Computed values

## hexagonal zirconium monosulfide (P63/mmc)
DFT-r2SCAN results
mean Bader basin volume (Zr): 14.6 Å³
mean Bader basin volume (S): 20.9 Å³

## orthorhombic Zn4GaAl (Pmmm)
DFT-r2SCAN results
plasma frequency: 10.45 eV
rms Fermi velocity: 15.2 ×10⁵ m/s
resistivity times mean free path: 7.15 ×10⁻¹⁶ Ω m²
lowest plasma frequency: 10.14 eV
highest plasma frequency: 10.86 eV
resistivity times mean free path along best axis: 6.61 ×10⁻¹⁶ Ω m²

## rhombohedral Co(NH3)3(CN)3 (R-3)
r2SCAN+rVV10 results
electron mass (along c): 37 m_e

## LaCuSnSe3 (P21/m)
r2SCAN+rVV10 results
elastic constant (C46): -3.6 GPa

## tetragonal CaMg6Zn2 (P4/mmm)
DFT-r2SCAN results
reflectance (450 nm): 84 %
reflectance (550 nm): 83 %
reflectance (633 nm): 80 %
reflectance (650 nm): 80 %

## monoclinic Co8Pt3 (C2/m)
DFT-r2SCAN results
elastic constant (C46): -9.5 GPa

## C4H11BBrF4N (P21/m)
r2SCAN+rVV10 results
gap slope with pressure: 20.1 meV/GPa
computed gap slope with log volume: -0.34 eV
computed least direct gap slope with log volume: -0.38 eV
hydrostatic bulk modulus: 16.9 GPa

## orthorhombic Sc4CS (Imma)
DFT-r2SCAN results
field gradient Vzz (C): -0.33 ×10²¹ V/m²
field gradient's asymmetry (C): 0.50
field gradient Vzz (S): -1.78 ×10²¹ V/m²
field gradient's asymmetry (S): 0.37
quadrupole coupling size (S): 2.99 MHz
highest NQR line (S): 1.53 MHz

## monoclinic KAuP2 (C2/c)
DFT-r2SCAN results
energy of formation: -0.45 eV per atom

## ScAu2Zn3 (P6/mmm)
DFT-r2SCAN results
elastic constant (C11): 188 GPa
elastic constant (C12): 85.0 GPa
elastic constant (C13): 77.1 GPa
elastic constant (C33): 231 GPa
elastic constant (C44): 45.7 GPa

## Ta2S (Pbcm)
DFT-r2SCAN results
mean interband ε2 from 800 to 2500 nm: 30

## NH4V3O7 (P-1)
r2SCAN+U+rVV10 results
electron mass (at 5° from the normal to the ac plane): 4.2 m_e
electron mass (along a): 5.9 m_e

## hexagonal Ce2Co7B3 (P6/mmm)
DFT-r2SCAN results
log moment slope with log volume: 1.80
hydrostatic bulk modulus: 187 GPa

## tetragonal Nb2Mo3 (P4/mmm)
DFT-r2SCAN results
width of hyperbolic range: 0.00 eV
mean interband ε2 from 800 to 2500 nm: 33

## monoclinic Ag2HgGeSe3S (Cm)
r2SCAN+rVV10 results
electron density of states mass: 0.11 m_e
effective density of conduction states at 300 K: 8.7e+17 per cm³
distance to the next conduction band: 2.00 eV
hole mass: 0.54 m_e
hole density of states mass: 0.89 m_e
effective density of valence states at 300 K: 2.1e+19 per cm³

## orthorhombic Ca2CuSn6 (Amm2)
DFT-r2SCAN results
absorption of a small sphere in water (400 to 700 nm): 17 μm²/μm³
absorption of a small sphere in water (700 to 1350 nm): 3.4 μm²/μm³